formula & space group & system & method & result \\
\hline
VSbF8 & C2 & - & r2SCAN+rVV10 & density 3.89 g/cm³; energy above competing phases 45 meV/atom; cohesive energy 4.26 eV/atom \\
CoPd5Si2 & Pmn21 & (100) surface & DFT-r2SCAN & surface energy 1.6 J/m² \\
hexagonal Co6GaGe & P-6m2, hexagonal & - & DFT-r2SCAN & shear modulus 43 GPa; Young's modulus 118 GPa \\
tetragonal AcMn2P2 & I4/mmm, tetragonal & - & DFT-r2SCAN & magnetic moment 0.0 μB per atom \\
orthorhombic Mn2ZnSb2 & Amm2, orthorhombic & - & DFT-r2SCAN & magnetic moment 0.0 μB per atom \\
triclinic Ag5S3 & P1, triclinic & - & r2SCAN+rVV10 & volume 19 Å³ per atom \\
Cs5Au5HgBi4 & C2/m & - & DFT-r2SCAN & magnetic moment 0.0 μB per atom \\
monoclinic NiVO3 & Cc, monoclinic & - & r2SCAN+U & bulk modulus 198 GPa \\